## Sb3AsSe3 (R-3m), on the lattice of Sb3AsTe3
DFT (LDA) results
average DOS within approximately ±0.4 eV of the Fermi level: 0.171 states/eV per atom

## Zr6MnAu (Cmmm)
DFT-r2SCAN results
average DOS within approximately ±0.4 eV of the Fermi level: 0.974 states/eV per atom
relative energy vs. I4/mmm ordering: -45.57 meV per atom